Formula; Case; Functional; Remark; ε(+2/+1) above the valence band of orthorhombic-phase Hf0.5Zr0.5O2 [eV]; ε(+1/0) above the valence band of orthorhombic-phase Hf0.5Zr0.5O2 [eV]
O vacancy with added 2 H near the interface of orthorhombic Hf0.5Zr0.5O2(100) on amorphous SiO2; 0.3 Å into the orthorhombic Hf0.5Zr0.5O2 from interface 1; r2SCAN; "one site in one model; a metastable level in HSE06; includes a wider rearrangement of the stack; the same calculation in HSE06 missed its lab check"; 3.97; 2.05